Q: What does PBEsol give for In3PAsSb in Imm2?
A: The heat of formation is -0.13 eV atom⁻¹.